A neutral Zn vacancy defect in Cu3TaZn2 (space group No. 123) (24 atoms per supercell, pure elements as reference) was studied in DFT (PBEsol) (remark: doubtful), where its energy of formation equals 1.64 eV.
The neutral Li self-interstitial in CaGeLi2 (space group No. 225) (64 atoms per supercell, pure elements as reference) was studied in optB86b-vdW (remark: doubtful: it includes the strain energy of another functional's geometry), where its energy of formation equals 2.57 eV.
Within BLYP, a neutral Si vacancy defect (site 1 of 8) in CSi8Sn (space group No. 8) (30 atoms per supercell, pure elements as reference) (remark: doubtful: it includes the strain energy of another functional's geometry) is found to have an energy of formation of 0.84 eV.
Within hybrid DFT (HSE06), a neutral Si vacancy defect in ordered Ge0.875Si0.125 (space group No. 11) (Ge-rich case, periodic cell with 64 atoms) (remark: doubtful: it includes the strain energy of another functional's geometry) is found to have an energy of formation of 3.24 eV.
Within r2SCAN+SOC, a neutral V vacancy in Hf2Ti2VN5 (space group R-3m) (40-atom cell, from the pure elements) (remark: doubtful: it includes the strain energy of another functional's geometry) is found to have an energy of formation of 1.59 eV.
A neutral F vacancy (site 3 of 6) in NiV2F12 (space group P-1) (45-atom cell, from the pure elements) was studied in r2SCAN+rVV10 (remark: doubtful: a label or description may not fit the structure that was computed), where its energy of formation equals 3.12 eV.
Within DFT (PBEsol), a neutral Mg vacancy defect (next to 7 Cu, 1 Ir and 6 Mg) in Cu2IrMg3 (space group No. 164) (48 atoms per supercell, pure elements as reference) is found to have an energy of formation of 1.10 eV.
Within MACE-MPA-0 (machine-learned potential), a neutral Mg vacancy in BaMg2MnSe4 (space group Cmcm) (32-atom cell, from the pure elements) is found to have an energy of formation of 2.36 eV.
A neutral Al vacancy in Ta2Co2AlSb (space group I-42d) (24-atom cell, from the pure elements) was studied in MACE-MPA-0 (machine-learned potential), where its energy of formation equals 3.49 eV.
Within SevenNet-0 (machine-learned potential), neutral O at an interstitial site in As6Ga5In2P (space group No. 160) (42 atoms per supercell, pure elements as reference) is found to have an energy of formation of -1.01 eV.
Within DFT (r2SCAN), neutral Ar at an interstitial site in MnNiSe2 (space group No. 164) (36 atoms per supercell, pure elements as reference) (remark: doubtful: the cells may be in different spin or electronic states, so their differences needn't come from the stated change) is found to have an energy of formation of 1.33 eV.
A neutral C-on-Si antisite (next to 4 Si) in C3Si4Sn3 (space group No. 8) (30 atoms per supercell, pure elements as reference) was studied in hybrid DFT (HSE06) (remark: doubtful: it includes the strain energy of another functional's geometry), where its energy of formation equals 0.49 eV.
A neutral N vacancy defect (next to 2 Ga and 4 Sc) in ordered Sc0.75Ga0.25N (space group No. 12) (32 atoms per supercell, pure elements as reference) was studied in hybrid DFT (HSE06) (remark: doubtful: it includes the strain energy of another functional's geometry), where its energy of formation equals 3.29 eV.
A neutral Sb-on-Ti antisite in Sb2TiV5 (space group No. 115) (32 atoms per supercell, pure elements as reference) was studied in r2SCAN+SOC (remark: doubtful: it includes the strain energy of another functional's geometry), where its energy of formation equals 2.76 eV.
A neutral Sn vacancy (site 3 of 4) in SiSn (space group P3m1) (32-atom cell, Sn-rich) was studied in N12 (remark: doubtful: it includes the strain energy of another functional's geometry), where its energy of formation equals 2.25 eV.
A neutral Al vacancy defect (site 3 of 3) in Al5In2Sb7 (space group No. 119) (28 atoms per supercell, pure elements as reference) was studied in DFT (PBEsol), where its energy of formation equals 2.36 eV.